Computed values

Ge, V_Ge–As_Ge center, at the measured lattice, charge 0, spin 1/2, about Cs symmetry, nucleus: Ge with 4 Ge at 2.44 to 2.47 Å, 4.19 Å from the atom with the most spin, mean of 2 alike
functional: r2SCAN on HSE06 geometries
remark: probably depends on the cell's size; sensitive to the k-mesh
integrated spin magnetization in the atom's Voronoi volume: 0.037 electrons

monoclinic HfO2, Ta_Hf–S_O center, charge 0, spin 1/2, on the O site with 3 Hf at a mean 2.08 Å, about C1 symmetry, nucleus: Hf with 7 O at 2.04 to 2.24 Å, 3.35 Å from the atom with the most spin
functional: PBEsol on HSE06 geometries
integrated spin magnetization in the atom's Voronoi volume: 0.020 electrons

4H-SiC, O_i–P_C center, 4H polytype, charge 0, spin 1/2, on the quasi-cubic site of C, about C1 symmetry, nucleus: C with 4 Si at 1.86 to 1.90 Å, 5.4 Å from the atom with the most spin
functional: DD-PBE0 on HSE06 geometries
remark: this charge is never the stable one; probably depends on the cell's size; sensitive to the k-mesh
integrated spin magnetization in the atom's Voronoi volume: 0.014 electrons

ordered Hf0.5Zr0.5O2 (space group Pc), W_Hf–F_O center, polar orthorhombic phase, Hf and Zr in alternate (001) planes, charge 0, spin 3/2, on the O site with 2 Hf and 1 Zr at a mean 2.11 Å, about C1 symmetry, nucleus: Hf with 7 O at 2.04 to 2.23 Å, 3.33 Å from the atom with the most spin
functional: PBEsol on HSE06 geometries
integrated spin magnetization in the atom's Voronoi volume: 0.014 electrons

Si, Cr_i–Zn_Si center, charge 0, spin 2, about Cs symmetry, nucleus: Si with 4 Si at 2.33 to 2.41 Å and 1 Cr at 2.55 Å, 2.55 Å from the atom with the most spin
functional: HSE06
integrated spin magnetization in the atom's Voronoi volume: 0.053 electrons
s-projected spin magnetization within the atom's PAW sphere: -0.004 electrons
p-orbital spin population in the atom's PAW sphere: 0.004 electrons
d contribution to the site's PAW-sphere spin magnetisation: 0.009 electrons

bixbyite Y2O3, Sn_Y, charge 0, spin 1/2, on the Y site with 6 O at a mean 2.28 Å, about S6 symmetry, nucleus: Y with 6 O at 2.25 to 2.33 Å, 4.0 Å from the atom with the most spin, mean of 6 alike
functional: HSE06
remark: this charge is never the stable one
integrated spin magnetization in the atom's Voronoi volume: 0.004 electrons
s-projected spin magnetization within the atom's PAW sphere: 0.001 electrons
p-orbital spin population in the atom's PAW sphere: 0.001 electrons
d contribution to the site's PAW-sphere spin magnetisation: 0.002 electrons

β-Si3N4, Si_N–Hf_Si center, charge -2, spin 1/2, on the N site with 3 Si at a mean 1.74 Å, about C1 symmetry, nucleus: Hf with 4 N at 2.07 to 2.93 Å, part of the defect, 2.78 Å from the atom with the most spin
functional: r2SCAN on HSE06 geometries
integrated spin magnetization in the atom's Voronoi volume: 0.174 electrons

Si2N2O (space group Cmc21), F on O's site next to F on O's site, charge -1, spin 1/2, about Cs symmetry, nucleus: Si with 3 N at 1.77 to 1.80 Å and 2 F at 1.89 to 1.91 Å, with the most spin, mean of 2 alike
functional: DD-PBE0 on HSE06 geometries
remark: this charge is never the stable one
integrated spin magnetization in the atom's Voronoi volume: 0.263 electrons

monoclinic ZrO2 (space group P21/c), Nb_Zr–Ge_Zr center, charge 0, spin 1/2, about C1 symmetry, nucleus: Zr with 7 O at 2.05 to 2.28 Å, 3.65 Å from the atom with the most spin
functional: DD-PBE0 on HSE06 geometries
remark: this charge is never the stable one
integrated spin magnetization in the atom's Voronoi volume: 0.012 electrons

GaP, Ru_Ga, charge -1, spin 1, about C3v symmetry, nucleus: Ga with 4 P at 2.37 to 2.38 Å, 3.73 Å from the atom with the most spin, mean of 3 alike
functional: PBEsol on HSE06 geometries
remark: the ground state is unsure
integrated spin magnetization in the atom's Voronoi volume: 0.004 electrons

InP, V_P–Sn_In center, charge +1, spin 1/2, about Cs symmetry, nucleus: Sn with 3 P at 2.61 Å, part of the defect, 3.85 Å from the atom with the most spin
functional: HSE06
remark: this charge is never the stable one
integrated spin magnetization in the atom's Voronoi volume: 0.107 electrons
s-projected spin magnetization within the atom's PAW sphere: 0.104 electrons
p-orbital spin population in the atom's PAW sphere: 0.018 electrons
f-projected spin magnetization within the atom's PAW sphere: 0.001 electrons

bixbyite In2O3, O_i–Zr_In center, charge 0, spin 1/2, on the In site with 6 O at a mean 2.19 Å, about C1 symmetry, nucleus: In with 6 O at 2.12 to 2.27 Å, 2.59 Å from the atom with the most spin
functional: HSE06
remark: this charge is never the stable one
integrated spin magnetization in the atom's Voronoi volume: 0.002 electrons
s-projected spin magnetization within the atom's PAW sphere: -0.003 electrons
p-orbital spin population in the atom's PAW sphere: -0.001 electrons
d contribution to the site's PAW-sphere spin magnetisation: 0.003 electrons

hexagonal La2O3, Co_La, charge -1, spin 3/2, about C3v symmetry, nucleus: La with 8 O at 2.35 to 3.24 Å, 5.32 Å from the atom with the most spin
functional: PBEsol on HSE06 geometries
integrated spin magnetization in the atom's Voronoi volume: 0.004 electrons

rutile TiO2 (space group P42/mnm), Cr on Ti's site, charge 0, spin 1, about C2 symmetry, nucleus: Cr with 6 O at 1.76 to 2.08 Å, part of the defect and with the most spin
functional: r2SCAN on HSE06 geometries
integrated spin magnetization in the atom's Voronoi volume: 1.974 electrons

antiferrodistortive SrTiO3, Ni_Ti, charge -1, spin 1/2, about C1 symmetry, nucleus: Ni with 6 O at 1.90 to 2.06 Å, part of the defect and with the most spin
functional: HSE06
remark: some of the distortion may be the host's own
integrated spin magnetization in the atom's Voronoi volume: 0.944 electrons
s-projected spin magnetization within the atom's PAW sphere: 0.006 electrons
p-orbital spin population in the atom's PAW sphere: 0.002 electrons
d contribution to the site's PAW-sphere spin magnetisation: 0.929 electrons

hafnon (HfSiO4), V_Si–Ti_Hf center, charge -3, spin 1/2, about Cs symmetry, nucleus: Si with 4 O at 1.62 to 1.63 Å, 3.72 Å from the atom with the most spin
functional: PBEsol on HSE06 geometries
integrated spin magnetization in the atom's Voronoi volume: 0.012 electrons

rutile SnO2, Zn_Sn–Ta_Sn center, charge 0, spin 1/2, about Cs symmetry, nucleus: Ta with 6 O at 1.86 to 2.09 Å, part of the defect, 4.92 Å from the atom with the most spin
functional: r2SCAN on HSE06 geometries
integrated spin magnetization in the atom's Voronoi volume: 0.000 electrons

alpha-Al2O3, Mn_Al, charge +1, spin 3/2, about C3 symmetry, nucleus: Al with 6 O at 1.85 to 1.96 Å, 3.28 Å from the atom with the most spin, mean of 3 alike
functional: r2SCAN on HSE06 geometries
integrated spin magnetization in the atom's Voronoi volume: 0.003 electrons

AlN, Zr_Al–Si_Al center, charge +1, spin 1/2, about C1 symmetry, nucleus: Zr with 5 N at 2.03 to 2.73 Å, part of the defect and with the most spin
functional: r2SCAN on HSE06 geometries
integrated spin magnetization in the atom's Voronoi volume: 0.601 electrons

quartz (SiO2) (space group P3221), V_Si–S_O center, charge +1, spin 1/2, about C1 symmetry, nucleus: S with 2 O at 1.57 to 1.59 Å, part of the defect and with the most spin
functional: HSE06
remark: this charge is never the stable one
integrated spin magnetization in the atom's Voronoi volume: 0.533 electrons
s-projected spin magnetization within the atom's PAW sphere: 0.027 electrons
p-orbital spin population in the atom's PAW sphere: 0.351 electrons
d contribution to the site's PAW-sphere spin magnetisation: 0.018 electrons

GaN, P_N–Fe_Ga center, charge -1, spin 2, about Cs symmetry, nucleus: P with 3 Ga at 2.20 Å and 1 Fe at 2.25 Å, part of the defect, 2.25 Å from the atom with the most spin
functional: DD-PBE0 on HSE06 geometries
integrated spin magnetization in the atom's Voronoi volume: 0.068 electrons

rutile GeO2 (space group P42/mnm), Y_Ge, charge +1, spin 1, about C2v symmetry, nucleus: Y with 8 O at 2.04 to 2.85 Å, part of the defect, 2.32 Å from the atom with the most spin
functional: PBEsol on HSE06 geometries
remark: not a gapped ground state in this method
integrated spin magnetization in the atom's Voronoi volume: -0.008 electrons